DFT results

Q: What does PBEsol give for a Ga dopant on a Si site (site 1 of 2) in monoclinic Co4 Ge1 Mo4 Si3 in C2 (1 of 9 replaced)?
A: The density of states within about 0.4 eV of the Fermi energy is 0.727 states/eV per atom.

Task: estimate the r²SCAN result for Sr2AgGa4Ge3 in C222.
Answer: density of states within about 0.4 eV of the Fermi energy 0.280 states/eV per atom

Q: What does HISS give for a Zr dopant on a Sc site (site 2 of 3) in monoclinic Sc5 Si6 in P2/m (1 of 20 replaced)?
A: The density of states within about 0.4 eV of the Fermi energy is 0.309 states/eV per atom.

Task: estimate the HSE06 result for tetragonal Ga1 Pd1 Rh1 Zn1 in P4mm.
Answer: density of states within about 0.4 eV of the Fermi energy 0.242 states/eV per atom

Q: What does rev-vdW-DF2 give for a Ga dopant on a Sn site in tetragonal P2 Rh5 Sn1 Y1 in P4/mmm (1 of 4 replaced)?
A: The density of states within about 0.4 eV of the Fermi energy is 0.454 states/eV per atom.

Q: What does r²SCAN+rVV10 give for trigonal Ba3 O9 Ta1 Zr2 in P-3m1?
A: The density of states within about 0.4 eV of the Fermi energy is 0.186 states/eV per atom.

Q: What does PBEsol give for hexagonal B1 Sb2 Zr6 in P-62m?
A: The density of states within about 0.4 eV of the Fermi energy is 0.490 states/eV per atom.

Q: What does HSE06 give for a Ru dopant on an Al site in Zr3AlC2 MAX phase (1 of 6 replaced)?
A: The density of states within about 0.4 eV of the Fermi energy is 0.279 states/eV per atom.